mBEEF run on SnPd2Au [I-4m2] finished: near-Fermi-level density of states (DOS, window half-width ≈ 0.2 eV) = 0.396 states/eV per atom, ⟨v_F⟩ = 7.699 10⁵ m/s
r2SCAN+SOC run on Al3Cu [C2/c] finished: near-Fermi-level density of states (DOS, window half-width ≈ 0.2 eV) = 0.332 states/eV per atom
DFT (r2SCAN) run on InRh3 [Pm-3m], using the Pt3In cell parameters finished: near-Fermi-level density of states (DOS, window half-width ≈ 0.2 eV) = 1.144 states/eV per atom, ⟨v_F⟩ = 3.036 10⁵ m/s, directionally averaged bare plasma frequency = 4.779 eV, bulk resistivity × MFP, directional mean = 8.734 10⁻¹⁶ Ω m²
hybrid DFT (HSE06) run on antiperovskite PtMn3N [Pm-3m] (remark: not the ground state) finished: near-Fermi-level density of states (DOS, window half-width ≈ 0.2 eV) = 0.484 states/eV per atom, spin polarization P close to the Fermi level = -76.23 %, maximum local spin moment = 3.777 μ_B
WC run on SnSc4C2Sb [P-6m2] (remark: doubtful: the average over energy may be far from the value at the Fermi level itself, and can even change the other way) finished: near-Fermi-level density of states (DOS, window half-width ≈ 0.2 eV) = 0.366 states/eV per atom
optB88-vdW run on PtSnNbS6 [P3m1] finished: near-Fermi-level density of states (DOS, window half-width ≈ 0.2 eV) = 0.286 states/eV per atom
SCAN+rVV10 run on Hf3Te2 [I4/mmm], +3% uniaxial strain parallel to [100] finished: near-Fermi-level density of states (DOS, window half-width ≈ 0.2 eV) = 0.454 states/eV per atom, strain energy = 5.863 meV per atom, uniaxial stress σ (positive in tension) = 2.835 GPa
HSEsol run on BaPd2Si [R-3m], on the lattice of BaPd2Ga finished: near-Fermi-level density of states (DOS, window half-width ≈ 0.2 eV) = 0.501 states/eV per atom, ⟨v_F⟩ = 6.529 10⁵ m/s
optB88-vdW run on SbO2At [Cmcm], under biaxial strain of +2% in the (001) plane, other dimensions fixed (remark: doubtful: it relaxed to a cell whose proportions differ from the given one's by over 8%) finished: near-Fermi-level density of states (DOS, window half-width ≈ 0.2 eV) = 0.640 states/eV per atom, strain energy = 5.689 meV per atom, average in-plane stress (σ_xx + σ_yy)/2 (tensile > 0) = 1.865 GPa
AM05 run on Hf2IrCu [Fm-3m], on the lattice of Hf2FeCu finished: near-Fermi-level density of states (DOS, window half-width ≈ 0.2 eV) = 0.643 states/eV per atom, ⟨v_F⟩ = 4.552 10⁵ m/s
DFT (r2SCAN) run on Ti2GaN [R-3m] finished: near-Fermi-level density of states (DOS, window half-width ≈ 0.2 eV) = 0.411 states/eV per atom, ⟨v_F⟩ = 3.445 10⁵ m/s, directionally averaged bare plasma frequency = 3.788 eV, ω_p (basal plane) = 3.810 eV, Drude plasma energy ħω_p along the c axis = 3.743 eV, bulk resistivity × MFP, directional mean = 15.31 10⁻¹⁶ Ω m²
DFT (r2SCAN) run on Al2Zn2Ba [P4/mmm] finished: near-Fermi-level density of states (DOS, window half-width ≈ 0.2 eV) = 0.356 states/eV per atom, directionally averaged bare plasma frequency = 5.238 eV, ω_p (basal plane) = 5.605 eV, Drude plasma energy ħω_p along the c axis = 4.413 eV, bulk resistivity × MFP, directional mean = 15.22 10⁻¹⁶ Ω m², in-plane ρ_0 × λ (⊥ c) = 13.45 10⁻¹⁶ Ω m²
DFT (LDA) run on Cu (copper), under biaxial strain of +1.5% in the (110) plane finished: near-Fermi-level density of states (DOS, window half-width ≈ 0.2 eV) = 0.289 states/eV per atom, ⟨v_F⟩ = 11.15 10⁵ m/s, directionally averaged bare plasma frequency = 9.242 eV, bulk resistivity × MFP, directional mean = 6.456 10⁻¹⁶ Ω m², strain energy = 4.618 meV per atom, average in-plane stress (σ_xx + σ_yy)/2 (tensile > 0) = 4.555 GPa [experiment: unstrained Cu (Fm-3m): plasma energy 8.7 eV (Drude fit with constant interband permittivity)]
DFT (r2SCAN) run on Al2Nb2Zr [P4/mbm] finished: near-Fermi-level density of states (DOS, window half-width ≈ 0.2 eV) = 0.610 states/eV per atom
MS-PBEl run on Si4C3Ge [P-43m], under biaxial strain of -1.5% in the (001) plane (remark: doubtful: the k-mesh, or the interpolation on it, may be too coarse) finished: near-Fermi-level density of states (DOS, window half-width ≈ 0.2 eV) = 0.132 states/eV per atom
hybrid DFT (HSE06) run on ScHf3Zr2 [P-62m] finished: near-Fermi-level density of states (DOS, window half-width ≈ 0.2 eV) = 0.483 states/eV per atom
AM05 run on YRu2AsSi [I4mm] finished: near-Fermi-level density of states (DOS, window half-width ≈ 0.2 eV) = 0.351 states/eV per atom
hybrid DFT (HSE06) run on ordered Ba1.5Ca0.5Mg [P4/mmm] finished: near-Fermi-level density of states (DOS, window half-width ≈ 0.2 eV) = 0.966 states/eV per atom
DFT (r2SCAN) run on SnZrHfTe6 [P3m1] finished: near-Fermi-level density of states (DOS, window half-width ≈ 0.2 eV) = 0.208 states/eV per atom
LDA (VWN) run on RuCuGa2 [P4/mmm], on the lattice of RuIrGa2 finished: near-Fermi-level density of states (DOS, window half-width ≈ 0.2 eV) = 0.495 states/eV per atom, ⟨v_F⟩ = 5.317 10⁵ m/s
DFT (LDA) run on HgCd2O3 [R-3m] finished: near-Fermi-level density of states (DOS, window half-width ≈ 0.2 eV) = 0.153 states/eV per atom
hybrid DFT (HSE06) run on InAg2Cu [I4/mmm] finished: near-Fermi-level density of states (DOS, window half-width ≈ 0.2 eV) = 0.268 states/eV per atom, ⟨v_F⟩ = 13.56 10⁵ m/s, elastic modulus C11 = 90.45 GPa, elastic modulus C12 = 96.91 GPa, elastic modulus C13 = 82.53 GPa, elastic modulus C33 = 101.2 GPa
DFT (LDA) run on AgNiP [I4/mmm] finished: near-Fermi-level density of states (DOS, window half-width ≈ 0.2 eV) = 0.595 states/eV per atom
hybrid DFT (HSE06) run on ordered Ge0.75Sn0.25 [R3m] finished: near-Fermi-level density of states (DOS, window half-width ≈ 0.2 eV) = 0.018 states/eV per atom